Computed values

Q: What does PBE give for a (100)-oriented In₂SbAs surface [P4̄m2, No. 115] (thickness t = 11.4 Å)?
A: The ionization energy is 4.58 eV.